Computed values

Tl4BaV2O8 (I422) was studied in DFT (r2SCAN), where its theoretical E_gap equals 1.50 eV.
Within HSE06+D3, NaScSe2 (R-3m) is found to have a theoretical smallest direct gap of 3.04 eV, a volumetric mass density of 4.35 g/cm³ and an E_hull (compound itself excluded from the hull) of -160 meV/atom.